chlorinated monoclinic HfO2(-111), with 2.3 terminal Cl and 6.9 bridging Cl per nm², reaction Cl* + MoOCl4 → MoOCl5* (bound by one of its O in the place of that Cl), 1.31 nm² cell / r2SCAN+rVV10 (remark: includes the strain of a crowded layer) / length of the new Mo-Cl bond in the product 2.32 Å / length of the new O-Hf bond in the product 2.14 Å